Calculated properties

The Al(Hf)–Al(Hf) complex in baddeleyite-type HfO2 (charge -1, spin 1/2, about C1 symmetry, nucleus: O with 1 Al at 1.95 Å and 2 Hf at 2.01 to 2.03 Å, 2.54 Å from the atom with the most spin) was studied in PBEsol on HSE06 geometries (remark: this charge is never the stable one), where its isotropic ¹⁷O hyperfine coupling a equals -4.34 MHz, its axial ¹⁷O hyperfine coupling b (A∥ = a + 2b) equals -8.37 MHz, its quadrupole coupling eQVzz/h of ¹⁷O equals -0.58 MHz and its net spin on the atom (in its Voronoi cell) equals 0.051 electrons.